Computed values

| formula | symmetry | functional | result |
|---|---|---|---|
| substitutionally disordered FCC Cu0.75Au0.25 | - | r²SCAN | average net Bader charge of Au -0.42 e; average net Bader charge of Cu 0.14 e |
| substitutionally disordered FCC Ag0.25Au0.75 | - | r²SCAN | average net Bader charge of Au -0.08 e; average net Bader charge of Ag 0.24 e |
| AuAl2 | Fm-3m | r²SCAN | mean net Bader charge per Au atom -3.61 e; mean net Bader charge per Al atom 1.81 e |